Computed values

With rMS-RPBEl, we obtain for the Ca-Au-Bi compound CaAu4Bi4 [I4/m, tetragonal] a calculated bandgap of 0.00 eV.

Calculations on magnesium hexafluorotitanate [P-31c, trigonal] (+3% uniaxial strain along [0001]) with DFT-HSE06 yield a calculated bandgap of 6.95 eV.